Ti2Co7 (space group Fmmm) was studied in EAM (force field) (remark: without LO-TO splitting), where its highest-frequency Γ mode without LO–TO splitting equals 430 cm⁻¹. The (100) face of Ga₅P₄Sb (space group I-4, No. 82) (13.2 Å thick) was studied in r²SCAN, where its mean NN distance equals 2.384 angstrom, its slab thickness between the outermost nuclei equals 12.90 angstrom and its shortest nearest-neighbor distance equals 2.268 angstrom. Within r²SCAN, a (11-20) thin film of RhPd (ca. 10 Å thick, outermost palladium exchanged for lithium) is found to have a work function Φ of 3.82 eV. Within LDA, a sheet of Cr2PdTe6 (space group P-31m) (2 layers) is found to have a magnetic moment of 0.57 μ_B/atom. Ti₅Ru₆Sb (space group Immm, No. 71) was studied in GGA-PBEsol, where its θ_D^el equals 488.9 K. The (11-20) face of BaCuZn₂ (space group R-3m, No. 166) (6.4 Å thick) was studied in SOGGA, where its work function Φ equals 2.79 eV. The (10-10) face of Ti₂CoGa₃ (space group P6₃/mmc, No. 194) (8.7 Å thick) was studied in HSE, where its magnetic moment equals 0.60 μ_B/atom. Within HSE, Rb₂CaZn₂S₄ (space group C2/m, No. 12) is found to have a shortest nearest-neighbor distance of 2.281 angstrom. Within WC, W(Bi) in trirutile MgBi₂O₆ (1 of 8 replaced) is found to have a substitution energy E_sub of -6.46 eV. Within r²SCAN, SrNiSn₂Pb (space group Imm2, No. 44) is found to have a ρ of 7.684 g/cm3, a mean NN distance of 2.732 angstrom, a cell parameter a of 4.769 angstrom, a cell length b of 4.870 angstrom, a lattice parameter c of 10.99 angstrom and an average Pb nearest-neighbor distance of 2.632 angstrom. Within MACE-MPA-0 (machine-learned potential), the (001) face of pseudobrookite Sc₂TiO₅ (5.0 Å thick) is found to have a surface energy of 1.37 J m⁻². The (001) surface of Mg2SiO4 (space group Fddd) (8.1 Å film) was studied in GGA-PBEsol, where its surface energy equals 1.17 J m⁻². Within r²SCAN, the (11-20) face of Ti₃AgTe₆ (space group R-3, No. 148) (9.8 Å thick) is found to have a work function Φ of 5.04 eV. Within r2SCAN+D3(BJ), the (100) face of Ba₂HfSe₄ (space group I4/mmm, No. 139) (12.8 Å thick) is found to have a valence band maximum below the vacuum level of 4.57 eV. A sheet of In8Te2Se3S3 (space group Cm) (2 layers) was studied in HISS, where its computed VBM–CBM gap equals 1.98 eV. Within HSE, Rh(Ir) in Ir₂CoGa₄ (space group R-3m, No. 166) (1 of 8 replaced) is found to have an average DOS within approximately ±0.4 eV of the Fermi level of 0.388 states/eV per atom.